When FePt₃Cu (C2/c) is calculated with DFT-r2SCAN, the energy of formation is -0.23 eV/atom. When Fe2IrO6 (P42/mnm) is calculated with r²SCAN+U, the bulk over shear modulus is 2.35, the longitudinal sound speed is 6.65 km/s, the transverse sound speed is 3.46 km/s, the mean sound speed is 3.87 km/s, the Debye temperature is 527 K and the minimum lattice thermal conductivity is 1.6 W/(m K). When KTc₂Cl₁₁ (P1̄) is calculated with r²SCAN+rVV10, the nearest neighbours (Tc–Cl) is 2.22 Å and the nearest neighbours (K–Cl) is 3.19 Å. When BaPdH₄ (Cmcm) is calculated with DFT-r2SCAN, the permittivity at 633 nm (ε1) is -1.6 and the permittivity at 633 nm (ε2) is 3.2.